{"formula": "NaTlBeI4", "sg": "P21/m", "xc": "r2SCAN+rVV10", "formation energy [eV per atom]": -0.89}